compound  symmetry  case  method  remark  result
lanthanum manganese germanide (LaMnGe)  P4/nmm, No. 129  neutral manganese vacancy defect (Vac_{Mn}), 24-atom cell  HSE06  doubtful: the result may owe much to the strain of another method's geometry  density of states within about 0.4 eV of the Fermi level 0.529 states/eV per atom; spin polarisation near the Fermi level -22.16 %
CdIn5Al6N12  Pmm2  far pair  GGA-PBEsol  -  interaction energy of the pair (negative for attraction) -0.075 eV
zirconium aluminum nitride (Zr3AlN2)  P63/mmc, No. 194  niobium replacing zirconium (Nb_{Zr}) (6-fold site), 1 in 24  r2SCAN+SOC  doubtful: it includes the strain energy of another functional's geometry  substitution energy 1.6 eV
copper gold silicide (CuAu11Si2)  Cm, No. 8  close pair  r2SCAN+SOC  -  density of states within about 0.4 eV of the Fermi level 0.308 states/eV per atom
BaPd2Sn2  P4/nmm  (100) surface, 4.7 Å film  HSE06  -  work function 3.6 eV
Ba2Cu4GeSb3  C222, No. 21  lead replacing antimony (Pb_{Sb}) (4-fold site), 1 in 9  r2SCAN+SOC  doubtful: it includes the strain energy of another functional's geometry  substitution energy 0.7 eV
Pt6AuSn intermetallic  P4/mmm, No. 123  neutral antisite gold on the tin sublattice (Au_{Sn}), 32-atom cell  GGA-PBEsol  -  density of states within about 0.4 eV of the Fermi level 0.904 states/eV per atom
Y6In2NO  Fm-3m  -  GGA-PBEsol  -  bulk modulus 92 GPa
NiCu5Al4 intermetallic  Cm, No. 8  -  r²SCAN  -  volume 13 Å³/atom
IrGeP  Pmn21, No. 31  -  HISS  -  volume 15 Å³/atom
ordered Ta0.5Nb2.5Ir  P-4m2, No. 115  zirconium replacing niobium (Zr_{Nb}) (site 2 of 2), 1 in 20  r²SCAN  -  density of states within about 0.4 eV of the Fermi level 0.632 states/eV per atom
Cs2CdGeS3O  P1, No. 1  -  rSCAN  doubtful: it includes the strain energy of another functional's geometry  energy of mixing from Cs2CdGeO4 and Cs2CdGeS4 in the I-4 structure 8.167 meV/atom
calcium iridium oxide (CaIrO3)  R-3, No. 148  (0001) slab, 9.7 Å film  optB88-vdW  -  work function 5.0 eV
LaMn12  I4/mmm  -  BEEF-vdW  doubtful  density of states within about 0.4 eV of the Fermi level 1.326 states/eV per atom; spin polarisation near the Fermi level -6.95 %; largest spin moment on one atom 1.557 μB
silver copper oxide (AgCu2O4)  C2/c, No. 15  zinc replacing copper (Zn_{Cu}), 1 in 8  HSE06  -  density of states within about 0.4 eV of the Fermi level 0.182 states/eV per atom
Sc5Sb3S  P-31m, No. 162  phosphorus replacing sulfur (P_{S}), 1 in 6  r²SCAN  -  density of states within about 0.4 eV of the Fermi level 0.683 states/eV per atom
Hf2FePtSb2  I-42d  -  PET-OMat-S (machine-learned potential)  -  shear modulus (Hill average) 69.78 GPa; Young's modulus (Hill average) 179.2 GPa; elastic constant C11 231.7 GPa; elastic constant C12 95.20 GPa; elastic constant C13 87.03 GPa; elastic constant C33 240.4 GPa
MnP-type PdGe  Pnma, No. 62  (110) slab, 6.1 Å film  GGA-PBEsol  -  surface energy 1.4 J/m2
L12 TaRh3  Pm-3m  -  PBEsol+D3(BJ)  -  calculated band gap 0.0 eV
scandium vanadium oxide (ScVO4)  Cmcm, No. 63  titanium replacing vanadium (Ti_{V}), 1 in 6  r²SCAN  -  net spin moment of the cell 1 μB; largest spin moment on one atom 0.286 μB
hafnium zirconium gold nitride (HfZr2AuN)  P4/mmm, No. 123  -  GGA-PBEsol  -  density of states within about 0.4 eV of the Fermi level 0.644 states/eV per atom; shear modulus (Hill average) 83.58 GPa; Young's modulus (Hill average) 216.9 GPa; energy of mixing from Hf3AuN and Zr3AuN in the Pm-3m structure -0.830 meV/atom; Poisson's ratio (Hill average) 0.297; longitudinal speed of sound in a polycrystal 5.088 km/s
Y5PtZn4 intermetallic  P4/mmm, No. 123  (101) slab, 13.8 Å film  HSE06  doubtful: it includes the strain energy of another functional's geometry  surface energy 1.3 J/m2
Mg2HgZn2Se5  Cm  neutral O interstitial, 30-atom cell, from the pure elements  HSE06  doubtful: it includes the strain energy of another functional's geometry  formation energy -0.3 eV
PtAg3 intermetallic  R-3m, No. 166  (11-20) slab, 7.0 Å film  WC  -  work function 4.3 eV
fluorite-type NpH2  -  (111) slab, 5.9 Å film  PBEsol+SOC  not the ground state; doubtful: differences from other cells or methods may come from unequal k-meshes, smearings or other settings  density of states within about 0.2 eV of the Fermi level 1.458 states/eV per atom; largest spin moment on one atom 3.514 μB; largest orbital moment on one atom, in size 2.898 μB
Cr2Rh5 intermetallic  C2/c, No. 15  (001) slab, 6.7 Å film  r²SCAN  doubtful  mean distance to the nearest neighbour 2.545 Å; distance between the film's outermost nuclei 6.133 Å; shortest distance between two atoms 2.503 Å
AuSb2S2  P21/m, No. 11  two-dimensional structure, 2 layers  r2SCAN+rVV10  -  mean distance to the nearest neighbour 2.490 Å; height between the outermost atoms 16.31 Å; mean spacing of the layers 8.306 Å
ordered Ga0.5Al0.5P  Pmm2, No. 25  magnesium replacing aluminum (Mg_{Al}) (site 1 of 2), 1 in 6  r²SCAN  -  lattice constant a 3.878 Å; lattice constant b 11.64 Å; lattice constant c 5.503 Å; mean distance from the doped site to its 4 nearest neighbours 2.493 Å; change in volume per atom 1.367 %
ordered MoS0.5SeTe0.5  C2/m, No. 12  two-dimensional structure, 1 layer  r²SCAN  doubtful  electron affinity 3.5 eV
MgIr4 intermetallic  -  (110) surface slab, about 13 Å thick ({210} on the underlying cubic axes)  r²SCAN  -  work function 5.1 eV
TaAl6  I4/mmm  (101) surface, 8.4 Å film  GGA-PBEsol  -  work function 4.0 eV
niobium manganese phosphide (NbMn4P2)  P42/mnm, No. 136  -  HISS  -  calculated band gap 0.0 eV